First-principles data

Compound & Space group & Method & Average electron effective mass [m_e] \\
\hline
InGa$_{3}$As$_{3}$Sb & Cm & r2SCAN & 0.03 \\